[PBEsol] tetragonal ordered Hf0.5Zr0.5Cu in P4mm: bulk modulus K = 133 GPa
[optB88-vdW] NiInGe in F-43m: bulk modulus K = 88 GPa
[HSE06] cubic La2InCu in Fm-3m: bulk modulus K = 49 GPa
[PBEsol] NbGa in Cmmm: bulk modulus K = 158 GPa
[SevenNet-l3i5 (machine-learned potential)] orthorhombic TaW3N4 in Cmm2: bulk modulus K = 390 GPa
[PBEsol] tetragonal TiNiSb in P4/nmm: bulk modulus K = 137 GPa
[PET-OMat-S (machine-learned potential)] tetragonal ordered Rb0.5Na0.5MgP in P4mm: bulk modulus K = 19 GPa
[MACE-MPA-0 (machine-learned potential)] tetragonal Mn2FeGa in P4/mmm: bulk modulus K = 133 GPa
[PBEsol] trigonal Zn3Cd3Se2Te4 in P3m1: bulk modulus K = 46 GPa
[PET-MAD-S 1.6 (machine-learned potential)] ScInTeS5 in P1: bulk modulus K = 18 GPa
[MACE-MPA-0 (machine-learned potential)] monoclinic CoCu2Al3 in C2/m: bulk modulus K = 151 GPa
[PET-OMAD-S (machine-learned potential)] tetragonal CsNaMgSe2 in I-4m2: bulk modulus K = 20 GPa
[HSE06] tetragonal HfTi2Zn in P4/mmm: bulk modulus K = 115 GPa
[GAM] Mg2LaTaSe6 in R-3: bulk modulus K = 45 GPa
[PBEsol] tetragonal Cs3O4F in I4/mmm: bulk modulus K = 21 GPa
[PET-OMat-S (machine-learned potential)] trigonal CsNaAsH in P3m1: bulk modulus K = 12 GPa
[PBEsol] tetragonal In4GeS3 in I4/mmm: bulk modulus K = 68 GPa
[r²SCAN+D3(BJ)] trigonal HfSn2S5Se in P3m1: bulk modulus K = 36 GPa
[PBEsol] tetragonal Ba2Ca4HfO8 in I4/mmm: bulk modulus K = 94 GPa
[Stillinger-Weber (force field)] triclinic ZnCd5S4Te2 in P1: bulk modulus K = 59 GPa
[SG4] rhombohedral ordered RbIBr0.5Cl1.5 in R3m: bulk modulus K = 8 GPa
[PBEsol] BeZnB in F-43m: bulk modulus K = 143 GPa
[HSE06] cubic Ti6Al2O in Fm-3m: bulk modulus K = 148 GPa
[PBEsol] Li2ZnBrCl3 in Cm: bulk modulus K = 16 GPa
[PBEsol] tetragonal Co2WAl in P4/mmm: bulk modulus K = 250 GPa
[r2SCAN] 4H-SiC in P63mc, at 7.5 GPa: bulk modulus K = 256 GPa [experiment: SiC (4H, P63mc) at ambient pressure: bulk modulus = 220 GPa (300 K)]
[PBEsol] monoclinic Y3ScCu4Si4 in C2/m: bulk modulus K = 105 GPa
[PBEsol] Ba2CaB2S6 in C2/m: bulk modulus K = 43 GPa
[PBEsol] tetragonal Rh3NiAl4 in P4/mmm: bulk modulus K = 202 GPa
[PET-OMAD-S (machine-learned potential)] cubic Sr2AuSb in Fm-3m: bulk modulus K = 42 GPa
[EAM (force field)] AuNi3 in Pm-3m: bulk modulus K = 146 GPa
[PET-OMAD-S (machine-learned potential)] tetragonal CuAlS2 in P-4m2: bulk modulus K = 89 GPa [experiment: CuAlS2 (chalcopyrite, I-42d): bulk modulus = 94 GPa]